{"compound": "Sr3InGa3O6(AsO4)2", "space_group": "P321", "system": "(10-10) surface", "method": "PBEsol", "surface energy [J/m²]": 0.54}
{"compound": "YNi4Ru", "space_group": "Cmmm", "system": "(100) surface", "method": "r2SCAN", "surface energy [J/m²]": 2.15}
{"compound": "K2UW2O10", "space_group": "Pnma", "system": "(013)-oriented surface", "method": "r2SCAN", "surface energy [J/m²]": 0.38}
{"compound": "LiGdHg6Cd4Te4Se8", "space_group": "P1", "system": "(010)-oriented surface", "method": "r2SCAN+rVV10", "surface energy [J/m²]": 0.30}
{"compound": "Ti3VO6", "space_group": "R-3", "system": "(10-17)-oriented surface", "method": "r2SCAN", "surface energy [J/m²]": 1.45}
{"compound": "InGa2AlO6", "space_group": "C2/c", "system": "(100)-oriented surface", "method": "r2SCAN", "surface energy [J/m²]": 1.24}
{"compound": "MgZnF4", "space_group": "Cmcm", "system": "(201)-oriented surface", "method": "r2SCAN", "surface energy [J/m²]": 0.41}
{"compound": "FeSbO4 (iron antimonate)", "space_group": "P2/c", "system": "(010)-oriented surface", "method": "r2SCAN", "surface energy [J/m²]": 1.16}
{"compound": "half-Heusler MnCoSb", "space_group": "F-43m", "system": "(331)-oriented surface", "method": "r2SCAN", "surface energy [J/m²]": 1.44}
{"compound": "CuMg23Cd7GaO32", "space_group": "P1", "system": "(110)-oriented surface", "method": "r2SCAN", "remark": "may be polar", "surface energy [J/m²]": 1.30}
{"compound": "Cu14Hg3Si7Se24", "space_group": "P1", "system": "(11-1)-oriented surface", "method": "r2SCAN", "surface energy [J/m²]": 0.26}
{"compound": "CaAl4O7 (calcium dialuminate)", "space_group": "Cmcm", "system": "(130)-oriented surface", "method": "r2SCAN", "surface energy [J/m²]": 1.01}
{"compound": "Sr2Th3Ge3C", "space_group": "P63/mcm", "system": "(0001) surface", "method": "r2SCAN", "surface energy [J/m²]": 0.89}
{"compound": "Li4Ca3Si2N6", "space_group": "C2/m", "system": "(20-1) surface", "method": "r2SCAN", "surface energy [J/m²]": 0.78}
{"compound": "CdZn3O4", "space_group": "P21", "system": "(001)-oriented surface", "method": "r2SCAN", "surface energy [J/m²]": 1.05}
{"compound": "LaNiIr", "space_group": "Imma", "system": "(110)-oriented surface, without spin polarization", "method": "r2SCAN", "surface energy [J/m²]": 1.33}
{"compound": "LiMg2AsI2", "space_group": "P-3m1", "system": "(10-10) surface", "method": "r2SCAN+rVV10", "surface energy [J/m²]": 0.33}
{"compound": "La3Ga5SiO14 (langasite)", "space_group": "P3", "system": "(10-10)-oriented surface", "method": "r2SCAN", "surface energy [J/m²]": 1.17}
{"compound": "ZnSeO3", "space_group": "Pnma", "system": "(110) surface", "method": "r2SCAN+rVV10", "surface energy [J/m²]": 0.59}
{"compound": "BaPd2Bi2", "space_group": "P21/m", "system": "(012) surface", "method": "r2SCAN+rVV10", "remark": "perhaps lowered by a distortion", "surface energy [J/m²]": 0.86}
{"compound": "Y2RhCuAs2", "space_group": "Pmmn", "system": "(011)-oriented surface", "method": "r2SCAN", "surface energy [J/m²]": 1.14}
{"compound": "MgP2O6 (magnesium metaphosphate)", "space_group": "C2/c", "system": "(110)-oriented surface", "method": "r2SCAN", "surface energy [J/m²]": 0.62}
{"compound": "Cs2La2GeTe2", "space_group": "R-3m", "system": "(0001)-oriented surface", "method": "r2SCAN+rVV10", "surface energy [J/m²]": 0.10}
{"compound": "NaRhS2", "space_group": "P-3m1", "system": "(0001)-oriented surface", "method": "r2SCAN", "remark": "may be polar", "surface energy [J/m²]": 1.26}